At the MACE-MPA-0 (machine-learned potential) level, rhombohedral Y3AlTe6 (R-3) (external pressure of 4 GPa) shows a volume of 30 Å³ per atom. According to DFT (PBEsol), rhombohedral Na2LiCu3C6 (R32) (using the Na2LiAu3C6 cell parameters) has an electron effective mass of 0.45 electron masses. According to HSE06 hybrid DFT, tetragonal SnSi4 (I4_1/amd) (using the GeSi4 cell parameters) has a bulk modulus of 122 GPa. At the revPBE0 level, orthorhombic Li2UO4 (lithium uranate) (Cmmm) (remark: doubtful: it relaxed to a cell whose proportions differ from the given one's by over 8%) shows a bulk modulus of 45 GPa. According to PET-OMat-S (machine-learned potential), orthorhombic IrCuAl2 (Cmme) (under uniaxial strain of -2.4% in the [010] direction) has a volume of 13 Å³ per atom. At the r2SCAN meta-GGA level, monoclinic Ag4Cd2SnGeS8 (Pm) (external pressure of 3 GPa) shows a calculated band gap of 1.0 eV. According to WC, tetragonal Cu2HgTiS4 (I-42m) (under uniaxial strain of +0.75% in the [100] direction) has an energy relative to the unstrained cell of 0.130 meV/atom and a uniaxial stress, positive in tension of 0.270 GPa. According to optB88-vdW, orthorhombic CF4 (carbon tetrafluoride) (Cmc2_1) has a calculated smallest direct gap of 10.62 eV.